Within RPBE, interstitial N at the Σ5 (210)[001] symmetric tilt grain boundary in fcc Cu (one N atom per 0.14 nm² of boundary, pulled along its normal at 0 K with the lateral lattice held, 30-site bicrystal 3.6 Å across at its narrowest with boundaries 12 Å apart) (remark: not checked against measurements; the boundary with N gave way in part first, so it may depend much on the loading steps) is found to have a change in the ideal tensile strength from the clean boundary's of -17.1 %.